We ran r2SCAN+rVV10 on a free-standing (110) slab of nonpolar orthorhombic (Pbcn) HfO2 with 4 cation layers (indexed on a 4.9 × 5.7 × 5.2 Å cell, bare) (remark: not checked against measurements) and found that its cation Bader charge averaged over cation layer 1 on both sides (layer 1 = outermost) is 2.61 e and its cation Bader charge averaged over cation layer 2 on both sides (layer 1 = outermost) is 2.67 e.
When a free-standing (111) film of 5 cation layers cut from monoclinic (P21/c) ZrO2 (with 4 × (O added as a peroxide) on each face per 49 Å² cell) is calculated with r2SCAN+rVV10 (remark: not checked against measurements), the cation Bader charge averaged over cation layer 1 on both sides (layer 1 = outermost) is 2.65 e, the cation Bader charge averaged over cation layer 2 on both sides (layer 1 = outermost) is 2.67 e and the cation Bader charge averaged over cation layer 3 on both sides (layer 1 = outermost) is 2.68 e.
We ran r2SCAN+rVV10 on a free-standing rock-salt (Fm-3m) ZnO(110) slab with 12 cation layers (bare) (remark: not checked against measurements) and found that its cation Bader charge averaged over cation layer 1 on both sides (layer 1 = outermost) is 1.23 e, its cation Bader charge averaged over cation layer 2 on both sides (layer 1 = outermost) is 1.30 e, its cation Bader charge averaged over cation layer 3 on both sides (layer 1 = outermost) is 1.32 e, its cation Bader charge averaged over cation layer 4 on both sides (layer 1 = outermost) is 1.32 e, its cation Bader charge averaged over cation layer 5 on both sides (layer 1 = outermost) is 1.32 e and its cation Bader charge averaged over cation layer 6 on both sides (layer 1 = outermost) is 1.32 e.
When a free-standing (101) slab of monoclinic (P21/c) Hf0.5Zr0.5O2 with 3 cation layers (Hf and Zr in alternate planes, bare) is calculated with r2SCAN+rVV10 (remark: not checked against measurements; the film left that phase as it relaxed, and what it became depends on the search), the cation Bader charge averaged over cation layer 1 (layer 1 at the face with the higher vacuum level) is 2.56 e, the cation Bader charge averaged over cation layer 2 (layer 1 at the face with the higher vacuum level) is 2.59 e and the cation Bader charge averaged over cation layer 3 (layer 1 at the face with the higher vacuum level) is 2.57 e.
We ran r2SCAN+rVV10 on a free-standing (110) film of 2 cation layers cut from rutile (P42/mnm) TiO2 (bare) (remark: not checked against measurements) and found that its cation Bader charge averaged over cation layer 1 on both sides (layer 1 = outermost) is 2.30 e.
We ran r2SCAN+rVV10 on a free-standing (110) film of 8 cation layers cut from zinc blende (F-43m) AlN (indexed on a 4.4 × 4.4 × 4.4 Å cell, bare) (remark: not checked against measurements) and found that its cation Bader charge averaged over cation layer 1 on both sides (layer 1 = outermost) is 2.35 e, its cation Bader charge averaged over cation layer 2 on both sides (layer 1 = outermost) is 2.41 e, its cation Bader charge averaged over cation layer 3 on both sides (layer 1 = outermost) is 2.40 e and its cation Bader charge averaged over cation layer 4 on both sides (layer 1 = outermost) is 2.41 e.
When the 5-cation-layer CeO2(111) slab (fluorite, Fm-3m) in vacuum (with 3 H2O taken up on each face per 51 Å² cell) is calculated with r2SCAN+rVV10 (remark: not checked against measurements; sensitive to the arrangement of H), the cation Bader charge averaged over cation layer 1 (layer 1 at the face with the higher vacuum level) is 2.39 e, the cation Bader charge averaged over cation layer 2 (layer 1 at the face with the higher vacuum level) is 2.39 e, the cation Bader charge averaged over cation layer 3 (layer 1 at the face with the higher vacuum level) is 2.39 e, the cation Bader charge averaged over cation layer 4 (layer 1 at the face with the higher vacuum level) is 2.39 e and the cation Bader charge averaged over cation layer 5 (layer 1 at the face with the higher vacuum level) is 2.39 e.
When the 8-cation-layer α-Al2O3(01-12) slab (corundum, R-3c) in vacuum (indexed on a 4.8 × 4.8 × 13.0 Å cell, at -2% biaxial strain, bare) is calculated with r2SCAN+rVV10 (remark: not checked against measurements), the cation Bader charge averaged over cation layer 1 on both sides (layer 1 = outermost) is 2.50 e, the cation Bader charge averaged over cation layer 2 on both sides (layer 1 = outermost) is 2.51 e, the cation Bader charge averaged over cation layer 3 on both sides (layer 1 = outermost) is 2.52 e and the cation Bader charge averaged over cation layer 4 on both sides (layer 1 = outermost) is 2.52 e.